Computed values

Calculations on Pb3(AsO4)2 [C2/c] with r2SCANh yield a reaction energy for loss of solid PbO of 0.68 eV per formula unit of PbO.